Computed values

[PBE0-D3(BJ)//ωB97X-D3(BJ)] W(C2H5)Cl5···Al(C2H5)2Cl product complex formed by gas-phase ligand exchange between WCl6 and Al(C2H5)3, multiplicity: singlet (remark: not checked against measurements): enthalpy change from the free reactants at 298 K = -133.8 kJ/mol
[rev-vdW-DF2] atomic Br adsorbed on bare cubic TaN(100), distorted, coverage 0.65 per nm² (remark: the thin slab distorts; the surface is metastable, as it has a lower form): shortest bond length between an Br atom of the adsorbate and an Ta atom of the surface = 2.57 Å